r²SCAN gives CuAl3Se5 (P1) a lattice vibrational free energy at 50 K of 36 meV/atom, a lattice vibrational free energy at 100 K of 33 meV/atom, a lattice vibrational free energy at 200 K of 14 meV/atom, a lattice vibrational free energy at 298 K of -14 meV/atom, a lattice vibrational free energy at 600 K of -143 meV/atom and a lattice vibrational free energy at 1000 K of -373 meV/atom.
r²SCAN+rVV10 predicts that InGeS₃ (P3̄1m, trigonal) has a lattice vibrational free energy at 50 K of 39 meV/atom, a lattice vibrational free energy at 100 K of 36 meV/atom, a lattice vibrational free energy at 200 K of 20 meV/atom, a lattice vibrational free energy at 298 K of -7 meV/atom, a lattice vibrational free energy at 600 K of -128 meV/atom and a lattice vibrational free energy at 1000 K of -348 meV/atom.
r²SCAN gives SrNiOS (P4/nmm, tetragonal) a lattice vibrational free energy at 50 K of 39 meV/atom, a lattice vibrational free energy at 100 K of 36 meV/atom, a lattice vibrational free energy at 200 K of 21 meV/atom, a lattice vibrational free energy at 298 K of -5 meV/atom, a lattice vibrational free energy at 600 K of -125 meV/atom and a lattice vibrational free energy at 1000 K of -342 meV/atom.
r²SCAN gives Ca₂OTe (P4/nmm, tetragonal) a lattice vibrational free energy at 50 K of 38 meV/atom, a lattice vibrational free energy at 100 K of 34 meV/atom, a lattice vibrational free energy at 200 K of 17 meV/atom, a lattice vibrational free energy at 298 K of -10 meV/atom, a lattice vibrational free energy at 600 K of -135 meV/atom and a lattice vibrational free energy at 1000 K of -360 meV/atom.